- amorphous In-Zn oxide (In:Zn = 1:2), Zn atom (bonded to 5 O; 3.94 Å from the defect) at an O vacancy holding two H (charge 0; as two H on metals; the missing O was bonded to 1 In and 3 Zn; nearest metals Zn at 1.9 Å, Zn at 2.0 Å, In at 2.1 Å, Zn at 2.7 Å and Zn at 2.9 Å): r2SCAN (remark: not checked against measurements; a learned potential made the glass; with the core hole its sign may differ) Zn 1s binding energy shift in the initial-state approximation, relative to the Zn mean in the pristine film -0.47 eV, initial-state Zn 1s core-level binding energy shift relative to the same atom in the defect-free structure -0.12 eV
- amorphous Ga-Zn oxide (Ga:Zn = 1:2), Zn atom (bonded to 4 O; 3.48 Å from the defect) at an O vacancy with one H 3.9 Å away (charge -1; as H on metal; the missing O was bonded to 4 Zn; the metals nearest to the vacant site are Zn at 1.6 Å, Zn at 1.8 Å, Zn at 1.9 Å, Zn at 2.1 Å and Zn at 2.9 Å): r2SCAN (remark: not checked against measurements; a learned potential made the glass; it may ionize in a larger cell; metals trap two of the electrons, and in HSE06 such forms are almost never as stable as charge +1; without the cell's charged background, about 0.2 eV higher per unit of positive charge; with the core hole its sign may differ) Zn 1s binding energy shift in the initial-state approximation, relative to the Zn mean in the pristine film 0.14 eV, initial-state Zn 1s core-level binding energy shift relative to the same atom in the defect-free structure -0.04 eV
- Ga-Zn-O in the amorphous phase (Ga:Zn at. ratio 1:5), Zn atom (bonded to 4 O; 3.95 Å from the defect) at an O vacancy (charge +2; the missing O was bonded to 1 Ga and 2 Zn; nearest metals Zn at 2.2 Å, Zn at 2.3 Å, Ga at 2.7 Å, Ga at 3.1 Å and Zn at 3.3 Å): r2SCAN (remark: not checked against measurements; a learned potential made the glass; includes a lasting rearrangement of the glass; without the cell's charged background, about 0.2 eV higher per unit of positive charge; with the core hole its sign may differ) Zn 1s binding energy shift in the initial-state approximation, relative to the Zn mean in the pristine film -0.28 eV, initial-state Zn 1s core-level binding energy shift relative to the same atom in the defect-free structure 0.05 eV
- amorphous In-Ga-Zn oxide (In:Ga:Zn = 1:1:4), Zn atom (with a share of the trapped electrons; neighbours O at 1.87, 2.00 and 2.49 Å; nearest metal Zn at 2.48 Å; 1.58 Å from the defect) at an O vacancy with one H 3.8 Å away (charge -1; as H on metal; the missing O was bonded to 1 In, 1 Ga and 2 Zn; the metals nearest to the vacant site are Zn at 1.6 Å, In at 1.6 Å, Zn at 2.1 Å, Zn at 2.4 Å and Ga at 2.9 Å): r2SCAN (remark: not checked against measurements; a learned potential made the glass; it may ionize in a larger cell; metals trap two of the electrons, and in HSE06 such forms are almost never as stable as charge +1; without the cell's charged background, about 0.2 eV higher per unit of positive charge; with the core hole its sign may differ) Zn 1s binding energy shift in the initial-state approximation, relative to the Zn mean in the pristine film 0.96 eV, initial-state Zn 1s core-level binding energy shift relative to the same atom in the defect-free structure 0.62 eV